Simulation summary

crystal  symmetry  system  theory  remark  directionally averaged hole effective mass (harmonic mean) [m0]
LiAgAlGaS4  No. 82  -  GGA-PBEsol  doubtful  1.556
RbCl3  P-1  -  LDA  doubtful  2.723
Hf3SnS8  No. 10  nanosheet, 2L  r2SCAN+D3(BJ)  -  0.417
MgCd2Cl6  No. 12  nanosheet, 1 layer thick  r2SCAN+D3(BJ)  -  1.125
Rb5H3Cl2  No. 12  -  r2SCAN+D4  doubtful  3.413
Sc2Bi2Sb2Te9  No. 8  -  N12  doubtful: differences from other cells or methods may come from unequal k-meshes, smearings or other settings  0.290
LaLuAl2O6  No. 123  -  AM05  -  0.806
tristrontium dibismuthide  No. 167  -  r²SCAN  -  0.347